First-principles data

[r²SCAN+rVV10] Ta2FeCoSnSb (space group R3m): bulk modulus K = 189 GPa